First-principles data

We ran HSE06 on r2SCAN geometries on an In atom (bonded to 5 O at 2.02 to 2.26 Å) in amorphous InGaO_x (In/Ga = 3/1) (quenched structure 6, no defects) (remark: such values missed their lab check, which had only other elements; a learned potential made the glass) and found that its nuclear quadrupole interaction constant C_Q(¹¹⁵In) is -394 MHz.

When an In atom (bonded to 5 O; 3.84 Å from the defect) at interstitial H (charge -1; as a hydroxyl; nearest metals Ga at 2.4 Å, Ga at 2.6 Å, Ga at 2.6 Å, In at 2.7 Å and In at 3.4 Å) in amorphous InGaO_x (In/Ga = 1/1) is calculated with r2SCAN meta-GGA (remark: such values missed their lab check, which had only other elements; a learned potential made the glass; metals trap two of the electrons, and in HSE06 such forms are almost never as stable as charge +1; the sign means little, as η is near 1), the nuclear quadrupole interaction constant C_Q(¹¹⁵In) is -287 MHz and the quadrupolar asymmetry parameter ηQ is 0.96.

When an In atom (bonded to 6 O; 3.91 Å from the defect) at an O vacancy holding two H (charge 0; as two H on metals; the missing O was bonded to 2 In and 1 Ga; nearest metals Ga at 1.9 Å, In at 2.0 Å, In at 2.1 Å, In at 3.4 Å and In at 3.8 Å) in amorphous InGaO_x (In/Ga = 2/1) is calculated with r2SCAN meta-GGA (remark: such values missed their lab check, which had only other elements; a learned potential made the glass; the structure isn't a minimum in HSE06; includes a lasting rearrangement of the glass), the nuclear quadrupole interaction constant C_Q(¹¹⁵In) is 203 MHz and the quadrupolar asymmetry parameter ηQ is 0.75.

We ran r2SCAN meta-GGA on an In atom (bonded to 5 O; to 6 O without the defect; 2.99 Å from the defect) at an O vacancy (charge +2; the missing O was bonded to 2 In and 1 Zn; nearest metals In at 2.1 Å, Zn at 2.4 Å, In at 3.0 Å, Zn at 3.0 Å and In at 3.2 Å) in amorphous In-Zn oxide (In:Zn = 2:1) (remark: such values missed their lab check, which had only other elements; a learned potential made the glass; includes a lasting rearrangement of the glass) and found that its nuclear quadrupole interaction constant C_Q(¹¹⁵In) is -168 MHz and its quadrupolar asymmetry parameter ηQ is 0.68.

When an In atom (bonded to 4 O at 2.07 to 2.11 Å) in a-In–Ga–Zn–O with cation ratio In:Ga:Zn = 3:2:1 (quenched structure 5, no defects) is calculated with HSE06 on r2SCAN geometries (remark: such values missed their lab check, which had only other elements; a learned potential made the glass), the nuclear quadrupole interaction constant C_Q(¹¹⁵In) is -292 MHz.

When an In atom (bonded to 6 O; 3.59 Å from the defect) at an O vacancy holding one H (charge +1; as H on metal; the missing O was bonded to 2 In and 2 Zn; nearest metals Zn at 1.8 Å, In at 2.0 Å, In at 2.5 Å, Zn at 2.7 Å and In at 3.5 Å) in a-In–Ga–Zn–O with cation ratio In:Ga:Zn = 2:1:3 is calculated with r2SCAN meta-GGA (remark: such values missed their lab check, which had only other elements; a learned potential made the glass), the nuclear quadrupole interaction constant C_Q(¹¹⁵In) is -162 MHz and the quadrupolar asymmetry parameter ηQ is 0.66.

When an In atom (neighbours O at 2.10, 2.16, 2.17, 2.19 and 2.63 Å; H at 1.77 Å; nearest metal Zn at 3.24 Å; 1.77 Å from the defect) at interstitial H (charge -1; as H on metal; nearest metals In at 1.8 Å, Zn at 1.9 Å, In at 2.8 Å, Zn at 2.9 Å and In at 2.9 Å) in amorphous In-Zn oxide (In:Zn = 5:1) is calculated with r2SCAN meta-GGA (remark: such values missed their lab check, which had only other elements; a learned potential made the glass; usually not the lowest form at this charge), the nuclear quadrupole interaction constant C_Q(¹¹⁵In) is -270 MHz and the quadrupolar asymmetry parameter ηQ is 0.68.

We ran r2SCAN meta-GGA on an In atom (bonded to 6 O at 2.10 to 2.22 Å) in In2O3 in the amorphous state (quenched structure 7, no defects) (remark: such values missed their lab check, which had only other elements; a learned potential made the glass) and found that its nuclear quadrupole interaction constant C_Q(¹¹⁵In) is 135 MHz and its quadrupolar asymmetry parameter ηQ is 0.27.

When an In atom (bonded to 6 O; 3.47 Å from the defect) at interstitial H (charge -1; as a hydroxyl; nearest metals Zn at 2.5 Å, In at 2.6 Å, In at 2.6 Å, Ga at 2.6 Å and In at 2.9 Å) in a-In–Ga–Zn–O with cation ratio In:Ga:Zn = 3:1:1 is calculated with HSE06 on r2SCAN geometries (remark: such values missed their lab check, which had only other elements; a learned potential made the glass; metals trap two of the electrons, and in HSE06 such forms are almost never as stable as charge +1; includes a lasting rearrangement of the glass), the nuclear quadrupole interaction constant C_Q(¹¹⁵In) is 234 MHz.

When an In atom (bonded to 6 O; 3.70 Å from the defect) at interstitial H (charge -1; as a hydroxyl; nearest metals Zn at 2.5 Å, In at 2.6 Å, In at 2.8 Å, In at 2.9 Å and In at 3.3 Å) in a-In–Ga–Zn–O with cation ratio In:Ga:Zn = 10:1:1 is calculated with LAK on r2SCAN geometries (remark: such values missed their lab check, which had only other elements; a learned potential made the glass; it may ionize in a larger cell; metals trap two of the electrons, and in HSE06 such forms are almost never as stable as charge +1), the nuclear quadrupole interaction constant C_Q(¹¹⁵In) is -138 MHz.

When an In atom (bonded to 4 O; 3.58 Å from the defect) at an O vacancy with one H 2.2 Å away (charge -1; as H on metal; the missing O was bonded to 2 In and 1 Zn; the metals nearest to the vacant site are Zn at 1.7 Å, In at 2.0 Å, In at 2.4 Å, Zn at 2.9 Å and Ga at 3.5 Å) in a-In–Ga–Zn–O with cation ratio In:Ga:Zn = 2:1:2 is calculated with LAK on r2SCAN geometries (remark: such values missed their lab check, which had only other elements; a learned potential made the glass; metals trap two of the electrons, and in HSE06 such forms are almost never as stable as charge +1), the nuclear quadrupole interaction constant C_Q(¹¹⁵In) is 315 MHz.

We ran r2SCAN meta-GGA on an In atom (bonded to 5 O; to 6 O without the defect; 2.72 Å from the defect) at an O vacancy (charge 0; the missing O was bonded to 1 In and 3 Ga; nearest metals Ga at 1.6 Å, Ga at 1.7 Å, Ga at 2.3 Å, In at 2.7 Å and Ga at 3.2 Å) in amorphous InGaO_x (In/Ga = 1/2) (remark: such values missed their lab check, which had only other elements; a learned potential made the glass) and found that its nuclear quadrupole interaction constant C_Q(¹¹⁵In) is 249 MHz and its quadrupolar asymmetry parameter ηQ is 0.50.